{"formula": "WTiMo2Te8", "sg": "P1, no. 1", "case": "v_Te (q = 0) (site 2 of 8), simulation box of 24 atoms", "xc": "r²SCAN+rVV10", "electronic DOS in a window of about ±0.4 eV centered on the Fermi energy [states/eV per atom]": 0.205}
{"formula": "BaIrPtGa2", "sg": "P4/nmm", "case": "neutral Ga vacancy (5-fold site), 30-atom cell", "xc": "r²SCAN+SOC", "electronic DOS in a window of about ±0.4 eV centered on the Fermi energy [states/eV per atom]": 0.491}
{"formula": "Pt2CuZn", "sg": "P4/mmm, no. 123", "xc": "HSE06", "electronic DOS in a window of about ±0.4 eV centered on the Fermi energy [states/eV per atom]": 0.292}
{"formula": "Ba3In2Sn3", "sg": "P2_1/m, no. 11", "case": "Bi_Sn (9-fold site), 1 out of 12", "xc": "PBEsol", "electronic DOS in a window of about ±0.4 eV centered on the Fermi energy [states/eV per atom]": 0.482}
{"formula": "La2YGa6", "sg": "R-3m", "xc": "WC", "electronic DOS in a window of about ±0.4 eV centered on the Fermi energy [states/eV per atom]": 0.523}
{"formula": "LaPd4B", "sg": "P6/mmm, no. 191", "xc": "HSE06", "electronic DOS in a window of about ±0.4 eV centered on the Fermi energy [states/eV per atom]": 0.296}
{"formula": "Pd9AgSn2", "sg": "P4/mmm, no. 123", "case": "C_i (q = 0), simulation box of 24 atoms", "xc": "PBEsol", "electronic DOS in a window of about ±0.4 eV centered on the Fermi energy [states/eV per atom]": 0.550}
{"formula": "Fe5Si3", "sg": "P6_3/mcm, no. 193", "xc": "LDA", "electronic DOS in a window of about ±0.4 eV centered on the Fermi energy [states/eV per atom]": 1.049, "spin polarization near the Fermi level [%]": -28.21, "max. atomic spin moment m_s [μB]": 1.608, "measured": "ordered moment = 1.55 μB (D8_8 (Mn5Si3 type), for Fe, 0 K, 6g site)"}
{"formula": "V6MnIn", "sg": "Pm-3, no. 200", "case": "Ti_Mn, 1 out of 4", "xc": "PBEsol", "electronic DOS in a window of about ±0.4 eV centered on the Fermi energy [states/eV per atom]": 1.078}
{"formula": "MgPd14In", "sg": "P4/mmm, no. 123", "case": "v_Pd (q = 0) (site 3 of 5), simulation box of 32 atoms", "xc": "r²SCAN+SOC", "electronic DOS in a window of about ±0.4 eV centered on the Fermi energy [states/eV per atom]": 1.118}
{"formula": "Mg3Zn8Al", "sg": "R3m, no. 160", "case": "Ca_Mg (next to 1 Al, 3 Mg and 12 Zn), 8.33% Ca substitution", "xc": "HSE06", "remark": "doubtful", "electronic DOS in a window of about ±0.4 eV centered on the Fermi energy [states/eV per atom]": 0.252}
{"formula": "Ru2Ni3PtAl6", "sg": "P4/mmm, no. 123", "case": "Ge_Al (site 1 of 3), 8.33% Ge substitution", "xc": "r²SCAN+SOC", "electronic DOS in a window of about ±0.4 eV centered on the Fermi energy [states/eV per atom]": 0.392}